monoclinic MnAu₂TeO₆ (C2, monoclinic); r2SCAN+U; V/N 14.1 Å3/atom